Q: What does r2SCAN meta-GGA give for VMoRhIr (Pmmm)?
A: The states at Fermi level with spin-orbit coupling is 0.79 per eV per atom.

Q: What does r2SCAN+rVV10 shifted to the HSE06 gap give for C3H5F5O2S (P21/c)?
A: The onset of direct absorption at 1 per μm is 6.48 eV, the calculated onset above band gap is 0.05 eV, the onset of direct absorption at 10 per μm is 8.34 eV, the direct absorption at 589 nm is 0.00 per μm and the efficiency of an ideal solar cell 0.5 μm thick by direct absorption is 0.0 %.

Q: What does r2SCAN+U give for steedeite (NaMn2H2Si3BO11)?
A: The elastic constant (C24) is -3.0 GPa, the elastic constant (C25) is -2.9 GPa, the elastic constant (C26) is -4.7 GPa, the elastic constant (C34) is -13.5 GPa, the elastic constant (C35) is -9.3 GPa and the elastic constant (C36) is 4.8 GPa.

Task: estimate the r2SCAN meta-GGA result for the Mössbauer hyperfine parameters of 193Ir in Rh3Ir2Pt (P4/mmm).
Answer: isomer shift against Ir metal (Ir) 0.52 mm/s